Computed values

PW6B95-D3(BJ)//ωB97X-D3(BJ) run on vapor-phase oxidative addition (OA) step MoI4 + CH3OH → MoH(CH3O)I4 (remark: the same calculation in ωB97M-V missed its lab check on activation energies; spin-contaminated) finished: activation enthalpy at 298 K (from separated reactants, singlet path) = 175.7 kJ/mol
r²SCAN ΔSCF on r²SCAN+rVV10 geometries run on 4H-SiC(0001) surface functionalized with one OH at each top-layer Si site, C atom (in C6H18N3Ti; bonded to 3 H and N; one of 6 alike) of the adsorbed product of the step O-H* + Ti(NMe2)4 → O-Ti(NMe2)3* + HNMe2, coverage 1.02 × 10¹⁴ cm⁻² (remark: not checked against measurements; an idealized termination; the product may have lower forms) finished: core-level C 1s binding-energy shift (relative to C bonded to 3 H and N in gaseous Ti(NMe2)4, a mean over 8 such atoms) = -0.37 eV, initial-state part of the C 1s shift (relative to C bonded to 3 H and N in gaseous Ti(NMe2)4, a mean over 8 such atoms) = 0.67 eV, final-state (screening) part of the C 1s shift (relative to C bonded to 3 H and N in gaseous Ti(NMe2)4, a mean over 8 such atoms) = -1.04 eV
PBEsol on HSE06 geometries run on zinc-blende GaP, O_{P}–H_{i}, net charge +1, electron spin 1/2, roughly Cs local symmetry (remark: this charge is never the stable one) finished: net spin on all the Ga atoms = 0.44 electrons, net spin on all the H atoms = 0.22 electrons, net spin on all the O atoms = 0.06 electrons, net spin on all the P atoms = 0.28 electrons
ωB97M-V//r²SCAN+rVV10 run on OH-terminated α-cristobalite SiO2(101), 4.9 single SiOH/nm², reaction O-Ni(acac)* + NH3 → O-Ni(NH2)* + Hacac (co-reactant's ligand exchange; following O-H* + Ni(acac)2 → O-Ni(acac)* + Hacac; the grafted Ni is bonded to one O and one OH of the surface), 1.63 nm² supercell (remark: not checked against measurements) finished: adsorption energy before reaction (negative if bound) = -0.88 eV, reaction energy (from the separated reactants to the separated products, at the best site found) = 1.55 eV
LAK on r²SCAN geometries run on amorphous In-Ga-Zn oxide (In:Ga:Zn = 1:4:1), Ga atom (bonded to 4 O; 2.85 Å from the defect) at interstitial H (charge +1; as a hydroxyl; nearest metals Ga at 2.4 Å, In at 2.8 Å, Ga at 2.8 Å, Ga at 3.0 Å and In at 3.1 Å) (remark: such values missed their lab check; a learned potential made the glass; the sign means little, as η is near 1) finished: quadrupole coupling C_Q of ⁷¹Ga = 9.1 MHz
HSE06 on r²SCAN geometries run on amorphous In-Ga-Zn oxide (In:Ga:Zn = 2:1:3), In atom (bonded to 6 O; 3.04 Å from the defect) at interstitial H (charge -1; as a hydroxyl; nearest metals Ga at 2.3 Å, In at 2.7 Å, Zn at 2.7 Å, In at 2.9 Å and In at 3.0 Å) (remark: such values missed their lab check, which had only other elements; a learned potential made the glass; the structure isn't a minimum in HSE06; it may ionize in a larger cell; metals trap two of the electrons, and in HSE06 such forms are almost never as stable as charge +1) finished: quadrupole coupling C_Q of ¹¹⁵In = -160 MHz
DFT (r2SCAN) run on Mo (space group Im-3m), interstitial I, most stable site, I next to 9 Mo, host Mo displaced off the lattice sites finished: shortest I-Mo distance = 2.35 Å, distance of I from the nearest ideal Mo site (a vacated one) = 1.11 Å
RPBE//rev-vdW-DF2 run on SiH3Cl on Cl-precovered (5.7 nm⁻²) Ni-terminated δ-Ni2Si(100), b<a<c, supercell area of 1.05 nm² (remark: the same calculation in rev-vdW-DF2 missed its lab check on clean surfaces; the layer rearranges into a higher form than its reference, and a lower one may exist) finished: adsorption energy (negative if bound) = -0.45 eV
DFT (r2SCAN) run on diamond (C), Sn_{C}–C_{i}, charge -2, Cs symmetry, local vibrational mode: the 5th highest of 6 found about its light atoms, mostly of atoms other than the defect's C (remark: the defect has a further local mode, which wasn't calculated) finished: share of the mode's kinetic energy (on a nearby C, the highest in share of 3 such) = 0.16, share of the mode's kinetic energy (on a nearby C, the 2nd highest in share of 3 such) = 0.15, share of the mode's kinetic energy (on a C 1.38 Å from the defect's C) = 0.14, share of the mode's kinetic energy (on a C 1.32 Å from the defect's C) = 0.08, share of the mode's kinetic energy (on a C 1.37 Å from the defect's C) = 0.07, share of the mode's kinetic energy (on the defect's C) = 0.03
r²SCAN on HSE06 geometries run on diamond-cubic Ge (space group Fd-3m), Bi on Ge's site next to S on Ge's site, at the measured lattice, charge 0, spin 1/2, about Cs symmetry, nucleus: Ge with 4 Ge at 2.45 Å, 6.22 Å from the atom with the most spin (remark: this charge is never the stable one; sensitive to the k-mesh; the isotropic part lacks core polarization) finished: isotropic ⁷³Ge hyperfine coupling a = -8.72 MHz, axial ⁷³Ge hyperfine coupling b (A∥ = a + 2b) = -0.32 MHz
ωB97M-V/SMD//B3LYP-D4 with no outer waters run on association of [WO3(OH)]⁻ with C9H7NO in aqueous solution, yielding [WO2(C9H6NO)(OH)2]⁻, ligand, in any protonation state: 8-hydroxyquinolinate (remark: not checked against measurements, and ωB97M-V/SMD's mean absolute error on binding constants is 9.3 log units) finished: log10 of the equilibrium constant at 25 °C = 3.1, standard Gibbs energy of reaction at 25 °C = -17.6 kJ/mol
LAK on r²SCAN geometries run on amorphous In-Ga-Zn oxide (In:Ga:Zn = 1:3:2), O atom (of a hydroxyl; neighbours Ga at 1.87 Å (which has 4 O), In at 2.20 Å (5 O); H at 0.975 Å; 0.97 Å from the defect) at interstitial H (charge +1; as a hydroxyl; nearest metals Ga at 2.4 Å, In at 2.6 Å, Ga at 2.7 Å, Zn at 2.9 Å and Ga at 3.2 Å) (remark: such values missed their lab check; a learned potential made the glass) finished: quadrupole coupling C_Q of ¹⁷O = -6.33 MHz, field-gradient asymmetry η = 0.67
DFT-PBEsol run on AlN(10-10), with one OH on each top Al and one H on each top N, band of the symmetric Si-C stretch of CH3 bonded to Si (one mode per cell) at the reacting site after the step O-H* + SiMe3(NMe2) → O-SiMe3* + HNMe2, 0.9 nm² cell (remark: the product may have lower forms) finished: harmonic wavenumber = 633 cm-1
r²SCAN+rVV10 run on I adsorbed on clean ZrN(100), coverage 9.5 nm⁻², reaction I(g) → I(surface), 0.84 nm² supercell (remark: not checked against measurements) finished: mean reaction energy (from zero up to this coverage) = -2.59 eV
r²SCAN+rVV10 on r²SCAN geometries run on interstitial Sb in phosphosilicate glass, one P to every eight Si, total cell charge 0, mean over cells of the lowest-energy site (remark: not checked against measurements; the glass is a bond-switching model) finished: solution energy (against bulk Sb) = 2.42 eV, solution energy (against a free Sb atom) = -0.37 eV
PBEsol on rescaled r²SCAN geometries run on orthorhombic HfSi2 (space group Cmcm), self-supporting film (orientation (001), thickness 0.55 nm), conduction along [100] at 300 K, 3 atomic planes thick (remark: not checked against measurements) finished: ballistic conductance per width = 5.52 G₀/nm, ballistic conductance per cross-sectional area = 0.789 ×10¹⁵ S/m², ratio to the bulk's ballistic conductance per area = 2.10, ratio to the bulk's conductivity (at the same constant relaxation time) = 1.84
transition-state theory on r²SCAN+rVV10 run on a single Co adatom on Cu(100) with Ag in a quarter of its top layer (remark: not checked against measurements; the added element's arrangement is assumed) finished: rate per path of hopping in the easiest direction (25 °C) = 58 s⁻¹, rate per path of hopping in the easiest direction (100 °C) = 10000 s⁻¹, rate per path of hopping in the easiest direction (250 °C) = 3.9e+06 s⁻¹, rate per path of hopping in the easiest direction (400 °C) = 1e+08 s⁻¹
DFT (r2SCAN) run on tetragonal SnZn2O4 (space group P4_122), Mg_{Sn} finished: Bader charge of the Mg atom (defect charge 0) = 1.75 e, Bader charge of the Mg atom (defect charge -1) = 1.75 e, Bader charge of the Mg atom (defect charge -2) = 1.75 e
r²SCAN on r²SCAN+rVV10 geometries run on vitreous InGaZnO4, reaction Ga-O + NH3 → Ga-NH2 + H-O of one molecule with one Ga-O bond, arithmetic mean across 3 typical bonds (remark: the same calculation in r2SCAN+rVV10 missed its lab check on reaction energies; a learned potential made the glass; the search is unsure in glasses with a metal; at some sites the attacked bond doesn't fully break; at some sites it includes a lasting rearrangement of the glass) finished: reaction energy (from the free gas and the empty glass, negative if favourable) = 2.11 eV
RPBE run on Mo at the coincidence interface of Ir(111) with bcc Ta(110), one solute atom per 0.77 nm², matched at 6:5 surface cells, rotated by 19.5°, Ta strained by 0.8% and -1.3% (remark: the same calculation in r2SCAN missed its lab check; an idealized interface, with no sites tried inside the Ta; the conductor would break within itself first) finished: Rice-Wang change in the work of separation per solute atom (negative if embrittling) (solute on the Ir fracture surface) = -0.44 eV
r²SCAN on r²SCAN+rVV10 geometries run on vitreous Al2SiO5, reaction Si-O + HCl → Si-Cl + H-O of one molecule with one Si-O bond, arithmetic mean across 3 typical bonds (remark: the same calculation in r2SCAN+rVV10 missed its lab check on reaction energies; a learned potential made the glass; the search is unsure in glasses with a metal; many such bonds gave no path; at some sites it includes a lasting rearrangement of the glass) finished: reaction energy (from the free gas and the empty glass, negative if favourable) = 1.89 eV
DFT (r2SCAN) run on wurtzite GaN (space group P6_3mc), Mo_{i}, lowest-energy structure on the migration pathway (remark: a rival form or path lies close; the supercell may bias an open shell's anisotropy; not checked against measurements) finished: lowest principal value of the elastic dipole (positive if it expands the crystal) (charge +2, Fermi level at the valence band top) = 16.9 eV, middle principal value of the elastic dipole (positive if it expands the crystal) (charge +2, Fermi level at the valence band top) = 23.6 eV, highest principal value of the elastic dipole (positive if it expands the crystal) (charge +2, Fermi level at the valence band top) = 29.2 eV
HSE06 on r²SCAN geometries run on amorphous-phase In2O3, In atom (bonded to 6 O at 2.07 to 2.52 Å), quenched sample no. 7, free of defects (remark: such values missed their lab check, which had only other elements; a learned potential made the glass; the sign means little, as η is near 1) finished: quadrupole coupling C_Q of ¹¹⁵In = 288 MHz
r²SCAN+rVV10 run on (0001) face of beta-Si3N4 carrying 6.0 NH2 sites and 6.0 NH sites per nm², band of the C-O stretch of CO bonded to Ru (the lower in wavenumber of 2 such; one mode per cell) at the reacting site after the step Ru(chd)(CO)3 → Ru(chd)(CO)2* + CO (chd = 1,3-cyclohexadiene), 1.5 nm² surface cell (remark: the product may have lower forms) finished: mean length of the stretching bonds = 1.163 Å, Cartesian force constant between the bond's two atoms (along the bond) = 91.7 eV/Å²